Task: estimate the DFT (PBE) result for PbRb2O3 (Cmcm, no. 63).
Answer: enthalpy of formation -1.18 eV per atom